slab model of the orthorhombic Pca21 ZrO$_{2}$ (100) surface (free-standing, 6 cation layers), polar axis [001], replacements of 3 O by 2 N, 1 per side per 26 Å² cell
functional: r2SCAN+rVV10
remark: not checked against measurements; the bare film is only metastable
energy change from the bare film (per 3 O replaced by 2 N, taking up NH3 and giving off H2O, negative if favorable): 5.426 eV
change in ionisation energy from the bare film (from the bulk band edge, mean of both faces): 0.22 eV

diffusion of the N vacancy along the Σ5 (310)[001] symmetric tilt grain boundary in rock-salt TiN
functional: DFT-PBEsol
remark: not checked against measurements
segregation energy from the same defect in bulk TiN (negative if bound): -0.37 eV

shorted FeCAP made of (001)-oriented Pca21 Hf$_{0.5}$Zr$_{0.5}$O$_{2}$ and (111)-oriented, titanium-terminated TiN electrodes, t = 8 cation planes, cation-ordered alloy, rock-salt TiN strained to lattice-match the film, sharp single-domain model, P measured from the cubic fluorite phase, W substituted for the electrode metal in its first plane at the top interface, P directed toward the top interface
functional: spin-polarized r2SCAN+rVV10 on geometries relaxed without spin
remark: the same calculation in HSE06 missed its lab check
electron barrier (interface that the polarization points away from): 0.94 eV
electron barrier (interface that the polarization points toward): 1.60 eV
hole barrier (interface that the polarization points away from): 3.67 eV
hole barrier (interface that the polarization points toward): 3.01 eV

amorphous In-Ga oxide (In:Ga = 1:1), O atom (bonded to 1 In and 2 Ga; 3.04 Å from the defect) at interstitial H (charge -1; as a hydroxyl; nearest metals Ga at 2.4 Å, In at 2.5 Å, In at 2.6 Å, Ga at 3.1 Å and In at 3.2 Å)
functional: DFT-r2SCAN
remark: not checked against measurements; a learned potential made the glass; metals trap two of the electrons, and in HSE06 such forms are almost never as stable as charge +1; includes a lasting rearrangement of the glass; without the cell's charged background, about 0.2 eV higher per unit of positive charge; with the core hole its sign may differ
initial-state O 1s binding-energy shift (relative to its element's mean in the defect-free film): -0.56 eV
initial-state O 1s binding-energy shift (relative to the same atom without the defect): -0.52 eV

HZO in Pc, Sr dopant on a Hf site next to a W dopant on a Hf site, polar orthorhombic phase, Hf and Zr in alternate (001) planes, charge +1, spin 1/2, about C1 symmetry, nucleus: O with 1 Hf at 2.08 Å, 1 O at 2.08 Å, 1 Zr at 2.10 Å and 1 Sr at 2.32 Å, with the most spin
functional: r2SCAN on HSE06 geometries
remark: this charge is never the stable one
quadrupole coupling eQVzz/h of ¹⁷O: -9.09 MHz
net spin on the atom (in its Voronoi cell): 0.562 electrons

OH-bearing amorphous Al$_{2}$O$_{3}$ in reconstructed form, with HF added at 7.2 per nm², recoil ejection of AlF2 from the surface, AlF$_{2}$ kicked as a whole normal to and out of the surface, 1 Al-O and 2 Al-F bonds to the surface, Al lying 1.99 Å below the top atom, 1.11 nm² lateral cell, 0 K
functional: DFT-r2SCAN
remark: a learned potential made the glass
length of its Al-O bond to the surface (before the kick): 1.79 Å
mean length of its Al-F bonds to the surface (before the kick): 1.84 Å
mean Al-F bond length within the group (before the kick): 1.71 Å
total Bader charge of the group (before the kick): 0.82 e
Bader charge of the kicked Al (before the kick): 2.52 e
mean Bader charge of the F bonded to it (before the kick): -0.88 e

AlN in the NaCl (B1) structure containing 12.5% indium and 12.5% yttrium on the metal sites, zero pressure, one Al$_{36}$In$_{6}$Y$_{6}$N$_{48}$ SQS
functional: r2SCAN+rVV10
effective coordination number of N: 5.3
mean bond length of N: 2.091 Å

rhombohedral barium titanate in R3m, Y dopant on a Ti site, dopant-favourable growth limit, (Δμ_Y, Δμ_Ti) = (-8.17, -8.9) eV with respect to the elements
functional: r2SCAN with HSE06 band edges
remark: not checked against measurements
formation energy with Fermi level at valence band top (charge +1): 1.03 eV
formation energy with Fermi level at valence band top (charge -1): 2.05 eV
formation energy with Fermi level in mid gap: 0.07 eV

ZrCp2Cl adsorbed on Al-terminated D023-ZrAl3(110)
functional: rev-vdW-DF2
remark: some starts fell apart, so it may be short-lived
net Bader charge on the adsorbate: -0.16 e
work function change on adsorption (one adsorbate per 2.45 nm²): -0.48 eV
highest harmonic wavenumber of the adsorbate: 3155 cm-1

the gas-phase ligand exchange IrCl(CO)3 + SiH2Cl2 → IrH(CO)3 + SiHCl3
functional: transition-state theory with Eckart tunneling on PBE0-D3(BJ)//ωB97X-D3(BJ)
remark: not checked against measurements
log10 of the rate constant in cm³ molecule⁻¹ s⁻¹ (100 °C, high-pressure limit): -18.9
log10 of the rate constant in cm³ molecule⁻¹ s⁻¹ (200 °C, high-pressure limit): -18.2
log10 of the rate constant in cm³ molecule⁻¹ s⁻¹ (300 °C, high-pressure limit): -17.7
log10 of the rate constant in cm³ molecule⁻¹ s⁻¹ (400 °C, high-pressure limit): -17.3

aluminum arsenide, O dopant on an As site next to H at an interstitial site, charge +2, Cs symmetry, local vibrational mode: the highest of 7, mainly a stretch of O-H
functional: DFT-r2SCAN
harmonic wavenumber: 3493 cm-1
harmonic wavenumber (64-site cell, one k-point): 3504 cm-1
harmonic wavenumber (D in place of the defect's H): 2542 cm-1
harmonic wavenumber (¹⁸O in place of ¹⁶O at the defect's O): 3482 cm-1

clean CoSi$_{2}$(111) surface with Si–Co–Si trilayer termination, C atom (in C2H6N; bonded to 3 H and N; one of 2 alike) of reacted Ta(NMe2)5 (split into C8H24N4Ta (on Co and Si) and C2H6N (on Si)), θ = 0.91 nm⁻²
functional: PBEsol ΔSCF on r2SCAN+rVV10 geometries
remark: not checked against measurements; other products may be lower
core-level C 1s binding-energy shift (relative to C bonded to 3 H and N in gaseous Ta(NMe2)5, after adding the adsorbate-free surface's work function): -0.21 eV

a bilayer of WSiGeN4 (N-Si-N-W-N-Ge-N from the bottom) on WSiGeN4 (N-Ge-N-W-N-Si-N from the bottom) in AbBcBbA BcCaCcB stacking, sites lettered from the bottom, anions in capitals
functional: DFT (LDA)
remark: not checked against measurements
calculated band gap: 1.47 eV

3-atom Au nanocluster on a single-layer 1T-PtSe$_{2}$ nanosheet, minimum-energy configuration found, non-reacted with the surface
functional: rev-vdW-DF2
remark: the same calculation in r2SCAN+rVV10 missed its lab check
binding energy per atom against isolated adatoms (positive if bound): 0.61 eV
energy to detach one atom as an isolated adatom: 1.05 eV
energy per atom relative to the bulk metal: 1.28 eV
binding energy per atom against free atoms (positive if bound): 2.09 eV

CH3 adsorbed on Si-terminated IrSi(011) (axes b < a < c) precovered with 4.4 PF3 per nm², periodic surface cell of 1.57 square nanometres
functional: rev-vdW-DF2
remark: this method missed its lab check on clean surfaces
adsorption energy (negative if bound): -2.45 eV
change in adsorption energy from the clean surface (positive if weaker): 0.25 eV

solution-phase equilibrium [Sn(C$_{6}$H$_{5}$O$_{2}$)(H$_{2}$O)$_{2}$]⁺ ⇄ [Sn(C$_{6}$H$_{4}$O$_{2}$)(H$_{2}$O)$_{2}$] + H⁺ (solvent: water), ligand, in any protonation state: catecholate
functional: ωB97M-V/SMD//B3LYP-D4 with no outer waters and a literature proton hydration energy
remark: this method missed its lab check; the method's mean absolute error on like measurements is 4.1 log units
pKa at 25 °C: -2.0
standard Gibbs energy of reaction at 25 °C: -11.2 kJ/mol